DFT results

## amorphous Al2O3 surface bearing 7.2 OH groups per nm², benzoic acid adsorbed, 1.11 nm² periodic slab, gas held at 10 Pa
transition-state theory on rev-vdW-DF2//r²SCAN+rVV10 results
remark: not checked against measurements; includes a surface proton's move; one patch of a glass that a learned potential made; the slab has a lower form
log10 of the fractional coverage of physisorbed or chemisorbed intact molecules in equilibrium with the gas at 250 °C, not counting reactions: -1.0

## amorphous SiO2 surface bearing 4.1 OH groups per nm², RuO4 adsorbed on a full inhibitor layer of butyltrihydroxysilane (bound by Si(nBu)(OH)3 + H* → SiC4H11O2* + H2O; 2.8 per nm²), 1.45 nm² periodic slab, gas held at 10 Pa
transition-state theory on optB88-vdW//r²SCAN+rVV10 results
remark: not checked against measurements; one patch of a glass that a learned potential made; the slab has a lower form; with estimated vibrations
log10 of the fractional coverage of physisorbed or chemisorbed intact molecules in equilibrium with the gas at 250 °C, not counting reactions: -7.4

## OH-terminated a-MoO3 (4.1 OH/nm²) as a model for molybdenum native oxide, bis(cyclopentadienyl)dimethylhafnium adsorbed, 1.46 nm² periodic slab, gas held at 10 Pa
transition-state theory on HSE06-D3(BJ)//r²SCAN+rVV10 results
remark: not checked against measurements; one patch of a glass that a learned potential made
log10 of the fractional coverage of physisorbed or chemisorbed intact molecules in equilibrium with the gas at 250 °C, not counting reactions: -6.1

## bare tungsten(110), HfCl4 adsorbed on a full inhibitor layer of benzotriazole (bound by benzotriazole → C6H5N3*; 2.0 per nm²), 1.48 nm² periodic slab, gas held at 10 Pa
transition-state theory on r²SCAN+rVV10 results
remark: not checked against measurements; with estimated vibrations
log10 of the fractional coverage of physisorbed or chemisorbed intact molecules in equilibrium with the gas at 250 °C, not counting reactions: -1.1